First-principles data

MgTiPtZn [F-43m]
functional: PBEsol+DMFT
largest local d moment surviving at long times in the paramagnet: 0.157 μ_B
max. d-shell μ_inst: 1.714 μ_B
quasiparticle mass enhancement: 1.171

Ag3 Na1 Se4 Zr1 [P4̄3m, #215]
functional: r²SCAN+rVV10
enthalpy of formation: -0.78 eV/atom

K1 Mg1 O2 Rb1 [I4mm, #107], using the RbKCdO₂ cell parameters
functional: HSE06
computed smallest direct gap: 2.131 eV

Lu2PtO2 [I4/mmm]
functional: r2SCAN
remark: doubtful
mean density of states in a window of roughly ±0.2 eV centred on E_F: 0.022 states/eV per atom

W4Se5Te3 [P3m1]
functional: r²SCAN+rVV10
remark: doubtful
directionally averaged hole effective mass (harmonic mean): 1.161 m0

Cu2 Sb1 [Fm3̄m, #225]
functional: r2SCAN
mean density of states in a window of roughly ±0.2 eV centred on E_F: 0.361 states/eV per atom
mean carrier speed at the Fermi energy: 9.365 10⁵ m/s

WH [P63/mmc], -3% biaxial strain in the (0001) plane
functional: HISS+SOC
remark: without LO-TO splitting
highest phonon wavenumber at q = 0 (without LO–TO splitting): 1129 cm-1

As2 Ga1 In1 [P3m1, #156]
functional: r2SCAN
volume per atom: 25.6 Å³ per atom

Hg3 S1 Se2 [P3m1, #156], -2.4% uniaxial strain parallel to [112̄0]
functional: r2SCAN
a: 4.326 Å
c-axis length: 21.27 Å
density: 7.773 g/cc
mean distance to the closest neighbouring atom: 2.624 Å
shortest Hg nearest-neighbour distance: 2.564 Å
longest Hg–neighbour distance in the first coordination sphere: 2.688 Å

B7NAs6 [I-4m2]
functional: GW (G0W0@r²SCAN)
computed smallest direct gap: 0.971 eV

Cu2YGaSe4 [I-42m], on the lattice of Cu2InGaSe4
functional: WC
computed smallest direct gap: 0.932 eV

Ir2CdAl [Cmmm]
functional: HSE06
mean density of states in a window of roughly ±0.4 eV centred on E_F: 0.234 states/eV per atom